{"formula": "C20H14CdN16S2", "sg": "P-1, no. 2", "xc": "r2SCAN+rVV10", "n(H 1s) per atom summed over filled states": 0.7, "occupied H 1s band centre relative to the VBM [eV]": -6.96, "n(S 3p) per atom summed over filled states": 4.4, "occupied S 3p band centre relative to the VBM [eV]": -1.41}